Simulation summary

An In atom (bonded to 5 O; 2.88 Å from the defect) at interstitial H (charge +1; as a hydroxyl; nearest metals Ga at 2.6 Å, Zn at 2.6 Å, In at 2.7 Å, In at 2.7 Å and In at 2.7 Å) in amorphous In-Ga-Zn-O (In:Ga:Zn = 2:3:1) was studied in r2SCAN (remark: not checked against measurements; a learned potential made the glass; the structure isn't a minimum in HSE06; includes a lasting rearrangement of the glass; without the cell's charged background, about 0.2 eV higher per unit of positive charge; with the core hole its sign may differ), where its initial-state In 1s binding energy relative to the average for indium in the defect-free film equals 0.18 eV and its change in the atom's initial-state In 1s binding energy on introducing the defect equals 0.00 eV.
zirconium(III) nitride [Fm3̄m] (uniaxial tension along [111] superimposed on a constant hydrostatic pressure of 8 GPa, other stress components relaxed, stress and strain relative to the hydrostatic state) was studied in r2SCAN, where its stiffness of the softest long-wavelength acoustic mode at a tensile strain of 15% equals 77.1 GPa and its stiffness of the softest long-wavelength acoustic mode at a tensile strain of 20% equals 23.6 GPa.
Within PBEsol, a (332)-oriented surface of titanium(III) nitride [Fm3̄m] (stepped surface vicinal to Ti-ended (111), unreconstructed, PBEsol ground-state edge termination at mid-range μ, 3-fold coordinated Ti as least-coordinated atom, 0.67 more N atoms per period than bulk and terraces) (remark: not checked against measurements) is found to have a vacuum work function of 4.32 eV. Experimentally, TiN (Fm-3m) has a work function of 4.7 eV.
The nitrogen–magnesium complex (N_O–Mg_Al) in corundum (aluminium oxide) (charge +3, spin 1/2, about C1 symmetry, nucleus: Al with 5 O at 1.73 to 1.92 Å, 2.34 Å from the atom with the most spin) was studied in HSE06, where its ²⁷Al quadrupolar coupling constant equals -5.42 MHz, its η equals 0.89, its N↑ − N↓ in the atom's Voronoi cell equals 0.009 electrons, its l = 1 component of the spin population in the atom's PAW sphere equals 0.001 electrons and its integrated d spin density inside the atomic PAW sphere equals 0.004 electrons.
Within r2SCAN, an O atom (bonded to 4 Zn; 2.94 Å from the defect) at an O vacancy (charge 0; the missing O was bonded to 1 Ga and 3 Zn; nearest metals Ga at 1.4 Å, Zn at 2.0 Å, Zn at 2.4 Å, Zn at 2.5 Å and Ga at 3.4 Å) in amorphous Ga-Zn oxide (Ga:Zn = 1:2) (remark: such values missed their lab check; a learned potential made the glass; includes a lasting rearrangement of the glass) is found to have a ¹⁷O quadrupole coupling C_Q (eQV_zz/h) of 2.57 MHz and a quadrupole asymmetry parameter η of 0.56.
The etch step *Pd + *Br → PdBr(g) (the Pd is an adatom, and takes Br from the terrace) on Pd(111) with a terrace Br coverage of 1.0 nm⁻² (1.05 nm² surface cell) was studied in r2SCAN+rVV10 (remark: not checked against measurements; r2SCAN+rVV10's magnetism here may be an artefact; the open-shell product is less sure), where its reaction energy including product desorption equals 3.61 eV and its desorption energy of the volatile product equals 3.60 eV.
Germanium-site rhenium (Re_Ge) in ordered GeSe₀.₇₅S₀.₂₅ [P1̄] (chemically ordered alloy, 2i lattice site, coordination shell of 1 S and 2 Se with mean radius 2.53 Å) was studied in DD-RSH-CAM, where its highest stable charge state equals 1 e and its q_min (lowest stable charge state) equals -1 e.
Solute In atoms in niobium subnitride [P3̄1m] (Δμi ≤ 0 and vacancy E_f ≥ 0 as the only bounds on the rich limits, no limits from other compounds) was studied in RPBE on r2SCAN geometries (remark: not checked against measurements; a lower, disordered structure isn't counted; this route is in doubt), where its equilibrium activation energy for diffusion by the interstitial mechanism, relative to its most stable site (Nb-rich limit) equals 6.22 eV and its equilibrium activation energy for diffusion by the interstitial mechanism, relative to its most stable site (N-rich limit) equals 7.44 eV.